Simulation summary

According to r²SCAN+rVV10, a surface C atom (bonded to 3 C, and to Cl of the adsorbate; 0.1 Å above the adsorbate-free surface's top heavy atom) beside reacted SiCl4 (split into Cl3Si (on C) and Cl (on C)) on clean diamond(100) in the symmetric-dimer (2×1) structure (coverage 0.99 per nm²) (remark: other products may be lower) has a smallest bonded C–C distance of 1.52 Å, a maximum bond distance r_max(C–C) of 1.66 Å and a C(surface)-Cl(adsorbate) bond distance of 1.78 Å.